Simulation summary

Crystal & Space group & Case & Method & Remark & Defect formation energy [eV] \\
\hline
Ca2Ni3ZnSi4 & P-4m2 & neutral Si vacancy (site 3 of 3), 30-atom cell, from the pure elements & LDA & doubtful: it includes the strain energy of another functional's geometry & 2.3 \\
hexagonal BaZnGa & No. 187 & neutral V_Ga, 24 atoms per supercell, pure elements as reference & GGA-PBEsol & - & 1.1 \\
tetragonal Ti9ZnIn2 & No. 123 & neutral V_Ti (site 4 of 4), 24 atoms per supercell, pure elements as reference & PET-OMAD-S (machine-learned potential) & - & 1.9 \\
monoclinic Sn4AsSeS2 & No. 10 & neutral As_Se, 32 atoms per supercell, pure elements as reference & OFR2 & doubtful: it includes the strain energy of another functional's geometry & 0.8 \\
tetragonal Sc3Rh2Ag & No. 123 & neutral V_Sc (13-fold site), 24 atoms per supercell, pure elements as reference & BLYP & doubtful: it includes the strain energy of another functional's geometry & 1.5 \\
triclinic HfCu8In3 & No. 1 & neutral V_In (next to 12 Cu, 3 Hf and 1 In), 36 atoms per supercell, pure elements as reference & HSE & doubtful: it includes the strain energy of another functional's geometry & 1.4 \\
TiIn3 & I4/mmm & neutral Ti vacancy, 36-atom cell, Ti-rich & SevenNet-l3i5 (machine-learned potential) & - & 0.6 \\
cubic MgRuCoSi & No. 216 & neutral Co_Ru, 32 atoms per supercell, pure elements as reference & LDA & - & -0.2 \\
hexagonal Ta2NbV3N6 & No. 174 & neutral Nb_Ta (site 1 of 2), 36 atoms per supercell, pure elements as reference & r²SCAN & - & 0.1 \\
HfZr4C5 & C2/m & neutral Zr vacancy (site 2 of 2), 30-atom cell, from the pure elements & r²SCAN & - & 9.8 \\
orthorhombic ordered Ta0.5Nb0.5FeB & No. 38 & neutral V_Nb, 30 atoms per supercell, pure elements as reference & MACE-MPA-0 (machine-learned potential) & - & 4.1 \\
La2TaN3O & Immm & neutral N vacancy (next to 2 Ta), 35-atom cell, from the pure elements & GGA-PBEsol & - & 2.1 \\
orthorhombic Y2Sc4InN7 & No. 44 & neutral V_Sc (site 2 of 4), 28 atoms per supercell, pure elements as reference & SCAN & doubtful: it includes the strain energy of another functional's geometry & 9.9 \\
InGa3AlSb5 & P1 & neutral Sb vacancy (next to 1 Al and 3 Ga), 30-atom cell, from the pure elements & GGA-PBEsol & doubtful & 2.9 \\
tetragonal Hf2TiSi2 & No. 127 & neutral V_Si, 30 atoms per supercell, pure elements as reference & GGA-PBEsol & - & 3.7 \\
monoclinic YSc4AlN6 & No. 10 & neutral Al_Sc (site 2 of 2), 24 atoms per supercell, pure elements as reference & r²SCAN & - & 2.3 \\
hexagonal W2MoCrN4 & No. 187 & neutral V_W, 32 atoms per supercell, pure elements as reference & HSE & doubtful: it includes the strain energy of another functional's geometry & -0.2 \\
monoclinic ordered Ta0.125Nb0.875As0.375P0.625 & No. 5 & neutral V_As (next to 4 Nb and 2 Ta), 32 atoms per supercell, pure elements as reference & SOGGA & doubtful: it includes the strain energy of another functional's geometry & 4.4 \\
RaPdO3 & P63mc & neutral O vacancy, 30-atom cell, from the pure elements & HSE & doubtful: it includes the strain energy of another functional's geometry & 1.9 \\
BiSBr & P21/m & neutral Li interstitial, 24-atom cell, from the pure elements & PBEsol+D3(BJ) & doubtful: it includes the strain energy of another functional's geometry & -1.4 \\
cubic SrAg5 & No. 216 & neutral V_Ag (16-fold site), 24-site supercell, μ_Ag at the Ag-rich limit & HSE & doubtful: it includes the strain energy of another functional's geometry & 0.6 \\
rhombohedral La8Rh3Co & No. 166 & neutral Co_Rh, 24 atoms per supercell, pure elements as reference & r²SCAN+rVV10 & doubtful: it relaxed to a cell whose proportions differ from the given one's by over 8% & 1.8 \\
SnGe3Si6 & I-4m2 & neutral Ge vacancy (site 1 of 2), 30-atom cell, from the pure elements & LDA & doubtful: it includes the strain energy of another functional's geometry & 3.5 \\
rhombohedral Hf6InN & No. 148 & neutral V_N, 32 atoms per supercell, pure elements as reference & PET-OMat-S (machine-learned potential) & - & 3.8 \\